Ru(hfac)(CO) adsorbed on Ru(0001), hfac: hexafluoroacetylacetonate by r²SCAN+rVV10//rev-vdW-DF2 (remark: the same calculation in rev-vdW-DF2 missed its lab check) -> formation energy w.r.t. Ru(s) + CH4(g) + H2O(g) + HF(g) + H2(g) 10.24 eV
MoF adsorbed on Mo(110) precovered with 3.6 F per nm², 1.12 nm² cell by rev-vdW-DF2 (remark: this method missed its lab check on clean surfaces) -> formation energy w.r.t. Mo(s) + HF(g) + H2(g) -0.35 eV, adsorption energy penalty vs. the clean surface (positive = weaker binding) -0.02 eV
MoF2 adsorbed on the Si-terminated Mo5Si3(110) surface by optB88-vdW//rev-vdW-DF2 (remark: the same calculation in rev-vdW-DF2 missed its lab check) -> formation energy w.r.t. Mo(s) + HF(g) + H2(g) -1.27 eV
substitutional N on the O site in amorphous Ga-Zn-O (Ga:Zn = 1:1), parent site O, CN = 4: Ga 1.83 Å, Zn 1.97 Å, Zn 2.07 Å, Zn 2.31 Å, Fermi level: CBM, references: ½N2, ½O2 by HSE06 (relaxed in HSE06) (remark: a learned potential made the glass; not checked against measurements, and a related check on crystals missed; one site in one model) -> defect formation energy E^f[X^q] for q = +1 6.17 eV, defect formation energy E^f[X^q] for q = 0 4.74 eV, defect formation energy E^f[X^q] for q = -1 3.54 eV
adsorbed CH2OH on Ir(111) by optB88-vdW//rev-vdW-DF2 (remark: the same calculation in rev-vdW-DF2 missed its lab check) -> ΔE_form with CH4, H2O and H2 gases as the energy reference 0.73 eV
an interstitial O2 molecule in amorphous In-Ga-Zn oxide (In:Ga:Zn = 3:1:2), at a site beside a void where it rests at charge 0 as a triplet O2 molecule, with O bonded to Zn at 2.45 Å, and O bonded to no metal, Fermi level at the conduction band minimum, against O2 gas by HSE06 (relaxed in HSE06) (remark: a learned potential made the glass; not checked against measurements, and a related check on crystals missed; without dispersion; one site in one model; includes a lasting rearrangement of the glass) -> defect formation energy E^f[X^q] for q = -1 0.96 eV
hydrogen adatom on the (100) face of CoSi with both cobalt and silicon in the terminating layer by r²SCAN+rVV10//rev-vdW-DF2 (remark: the same calculation in rev-vdW-DF2 missed its lab check; the slab's lower magnetic state isn't used) -> energy of formation from H2(g) -0.29 eV
Cu(vtms) adsorbed on Cu(111), vtms: vinyltrimethylsilane, SiC5H12 by r²SCAN+rVV10//rev-vdW-DF2 (remark: the same calculation in rev-vdW-DF2 missed its lab check) -> E_f (vs. Cu(s), CH4(g), SiH4(g), H2(g)) 2.81 eV
substitutional F on the O site in amorphous Ga-Zn-O (Ga:Zn = 1:5), parent site O, CN = 4: Ga 1.82 Å, Zn 1.94 Å, Zn 2.07 Å, Zn 2.11 Å, Fermi level: CBM, references: ½F2, ½O2 by DFT (r2SCAN) (remark: a learned potential made the glass; not checked against measurements; one site in one model; the ion has left its site, so it's more like an interstitial near a neutral vacancy) -> defect formation energy E^f[X^q] for q = -1 0.71 eV
surface-bound Ti(CH3) on silicon-terminated C54-TiSi2(111) by rev-vdW-DF2 (remark: this method missed its lab check) -> formation energy w.r.t. Ti(s) + CH4(g) + H2(g) -0.08 eV
V_O near the a-HfO2/a-InGa3Zn2O8 interface, 0.1 Å into the amorphous HfO2 from interface 2, at a site bonded to 2 Hf + 1 In + 1 Zn, Fermi level at the VBM of amorphous InGa3Zn2O8, against O2 molecules by hybrid DFT (HSE06) (remark: one site in one model; the defect moves or rebonds away from this site; not converged with the cell's size; a lower structure may be missing; not checked against measurements) -> E^f (q = +2) -3.19 eV
atomic P adsorbed on Al/Sc-terminated Al3Sc(111) by r²SCAN+rVV10//rev-vdW-DF2 (remark: the same calculation in rev-vdW-DF2 missed its lab check) -> ΔE_form (ref. PH3(g) and H2(g)) -1.46 eV